DFT results

Compound	Theory	d$_{TS}$(ad–Al), shortest, lowest-barrier hop [angstrom]	Adatom z coordinate at the saddle point of the easiest hop, with the clean surface's topmost atom at z = 0 [angstrom]	q$_{Bader}$ at the saddle point of the easiest hop [e]	Adatom local spin magnetic moment, magnitude, by Hirshfeld analysis at the saddle of the minimum-barrier hop [μB]
lone Mn atom adsorbed on Al(111) with both in-plane lattice constants expanded by 1.5%	r2SCAN+rVV10	2.59	2.01	-0.13	4.73